{"compound": "PbCaLi", "space_group": "P6̄m2, no. 187", "system": "crystal structure from r2SCAN", "method": "HSE06", "average Fermi velocity [×10⁵ m/s]": 5.41}
{"compound": "gas-phase electron–SnH₂(NH₂) collision process yielding the SnH(NH₂)⁺ fragment ion, a neutral H atom and 2 free electrons", "method": "B2GP-PLYP-D3(BJ)//ωB97X-D3(BJ)", "remark": "not checked against measurements", "thermochemical threshold at 0 K [eV]": 9.85}
{"compound": "OH-terminated α-quartz SiO₂(0001) (geminal silanols, 9.7 OH/nm²)", "system": "etch step (*O)SiF3 + COF2(g) → *OCOF + SiF4(g) (COF2 breaking the last Si-O back bond; once the site has reacted with 1 HF), computational cell spanning 1.44 nm² in the surface plane", "method": "HSE06-D3(BJ)//r²SCAN+rVV10", "remark": "not checked against measurements; includes a rearrangement after desorption", "desorption energy of the gas-phase product [eV]": -0.28}
{"compound": "the sublimation 2 HfCl4(s) → Hf2Cl8(g)", "system": "chain structure, space group P2/c, 2 formula units per primitive cell", "method": "r²SCAN-D4//rev-vdW-DF2", "remark": "the same calculation in rev-vdW-DF2 missed its lab check on differences between like compounds", "sublimation energy at 0 K without ZPE [kJ/mol]": 147.9, "heat of sublimation at 298 K [kJ/mol]": 143.0}
{"compound": "step in which adsorbed CH₂CCHC and adsorbed O react to give adsorbed CHCCHC and adsorbed OH on Rh(111)", "method": "RPBE//rev-vdW-DF2", "remark": "not checked against measurements", "energy of reaction with all species adsorbed separately [eV]": 0.40}
{"compound": "the gas-phase reaction B(NMe2) → B + NMe2", "method": "a collision-limit estimate on ωB97M-V//PBE0-D3(BJ)", "remark": "not checked against measurements", "upper bound on log10(k∞/s⁻¹) at 200 °C": -39.0, "upper bound on log10(k∞/s⁻¹) at 300 °C": -29.2, "upper bound on log10(k∞/s⁻¹) at 400 °C": -22.3}
{"compound": "Ge", "space_group": "Fd-3m", "system": "S on Ge's site at the intrinsic stacking fault on (111), charge 0", "method": "PBEsol on rescaled r²SCAN geometries (VASP)", "remark": "not checked against measurements; the reference site may not be converged; a lower structure may be missing", "segregation energy at the site closest to the fault plane (negative = bound) [eV]": -0.252}
{"compound": "monoclinic (P21/c) HfO2 with La on 6.25% of the cation sites, Al on 6.25% of the cation sites and compensating vacancies on 3.12% of the O sites", "system": "stress-free, one quasi-random Hf28La2Al2O62 cell", "method": "r²SCAN+rVV10", "average effective coordination number of La": 6.9, "average first-shell bond length of La [Å]": 2.398, "average effective coordination number of Hf": 6.5, "average first-shell bond length of Hf [Å]": 2.121, "average effective coordination number of Al": 4.6, "average first-shell bond length of Al [Å]": 1.893}
{"compound": "amorphous In-Ga oxide (In:Ga = 1:5)", "system": "Ga atom (bonded to 5 O; 3.10 Å from the defect) at interstitial H (charge -1; as H on metal; nearest metals Ga at 1.7 Å, In at 2.3 Å, Ga at 2.5 Å, In at 2.8 Å and In at 3.1 Å)", "method": "HSE06 on r²SCAN geometries", "remark": "such values missed their lab check; a learned potential made the glass; usually not the lowest form at this charge", "⁷¹Ga quadrupole coupling constant (C_Q) [MHz]": 11.2}
{"compound": "Mg in place of Zn at the 180° domain wall on (10-10) in wurtzite ZnO", "system": "the zigzag inversion boundary IDB*, charge 0, one defect per 101 Å² of wall, wall moving held flat", "method": "r²SCAN on r²SCAN+rVV10 geometries", "remark": "not checked against measurements", "barrier to the wall stepping through the defect in the more favourable direction [eV]": 1.492, "energy barrier for the domain wall to step through the defect in the harder direction [eV]": 1.505, "overall energy barrier for the domain wall to pass the defect, easier direction [eV]": 1.495, "overall DW propagation barrier across the defect site (harder direction) [eV]": 1.505, "barrier to domain-wall motion in the defect-free reference, same wall area [eV]": 1.477}
{"compound": "AlCl4 adsorbed on Al/Rh-terminated RhAl(110)", "method": "rev-vdW-DF2", "remark": "some starts fell apart, so it may be short-lived", "Bader charge on the adsorbate (net) [e]": -0.68, "ΔΦ (after minus before adsorption) at one adsorbate per 1.01 nm² [eV]": 0.51, "highest harmonic wavenumber of the adsorbate [1/cm]": 555}
{"compound": "polar orthorhombic HfO₂ (space group 29) with cation-site Ba at 3.12% and compensating O vacancies on 1.56% of the O sublattice", "system": "(001) thin film under +2% epitaxial strain, equal biaxial, one Hf₃₁BaO₆₃ SQS supercell, single-domain, Cartesian 1 along the longest lattice vector of the polar cell, 3 along +P with fluorite as the zero of polarization", "method": "r²SCAN+rVV10", "remark": "not checked against measurements", "elastic stiffness C44 [GPa]": 87, "elastic stiffness C55 [GPa]": 69, "elastic stiffness C66 [GPa]": 104}
{"compound": "bare a-Al₂O₃", "system": "etch step HCl(g) → Cl (on 1 Al) + H (on 1 O) (HCl splitting its H-Cl bond, starting over Al and O), computational cell spanning 1.11 nm² in the surface plane", "method": "r²SCAN+rVV10", "remark": "one patch of a glass that a learned potential made; charges from the smooth valence density", "total Bader charge Q of the gas-derived atoms in the adsorbed-product structure [e]": -0.18}
{"compound": "gas-phase ion-pair formation e⁻ + AlCl3(py) → AlCl2(py)⁺ + Cl⁻ + e⁻", "system": "py: pyridine", "method": "ωB97M-V//ωB97X-D3(BJ)", "remark": "not checked against measurements", "thermochemical threshold at 0 K [eV]": 7.23}
{"compound": "clean W(110)", "system": "pentakis(dimethylamido)tantalum adsorbed on a full inhibitor layer of aniline (bound by aniline → C6H6N* + ½ H2; 2.0 per nm²), A = 1.48 nm², P = 10 Pa", "method": "transition-state theory on optB88-vdW//r²SCAN+rVV10", "remark": "not checked against measurements; with estimated vibrations", "log10(equilibrium coverage) of the molecularly adsorbed species at 250 °C, as a fraction of sites and with reactions neglected": -4.5}
{"compound": "cubic BAs", "space_group": "F4̄3m, no. 216", "system": "nickel atom occupying a boron lattice site (Ni_{B}), 1 × 10^20 defects per cm^3, each with charge -1 and 2 unpaired electrons, no phonon scattering by free carriers", "method": "HSE06 (partly with r²SCAN force constants) + T-matrix and Boltzmann transport", "remark": "the same calculation in r2SCAN missed its lab check on dopants that give free carriers; leaves out scattering by the defect's spin or reorientation; from a small supercell, whose images affect the defect strongly; rough, as an atom is too loosely held to be harmonic", "average rate of phonon scattering by defects at 1.5 THz [ns⁻¹]": 23, "average rate of phonon scattering by defects at 2 THz [ns⁻¹]": 21, "average rate of phonon scattering by defects at 3 THz [ns⁻¹]": 28, "average rate of phonon scattering by defects at 4 THz [ns⁻¹]": 120, "average rate of phonon scattering by defects at 6 THz [ns⁻¹]": 77, "average rate of phonon scattering by defects at 8 THz [ns⁻¹]": 71}